Calculated properties

[GW (G0W0 from r2SCAN)] BeHgMg2Te4 [R3m]: computed VBM–CBM gap = 1.9 eV
[HSE06 hybrid DFT] AsCa2Cs2Sb [#99]: computed VBM–CBM gap = 2.2 eV
[HSE06 hybrid DFT] B2BaMgO5 [#5], -0.5% biaxial strain in the (100) plane: computed VBM–CBM gap = 6.1 eV
[r2SCAN meta-GGA] GaNPSb [#156]: computed VBM–CBM gap = 0.0 eV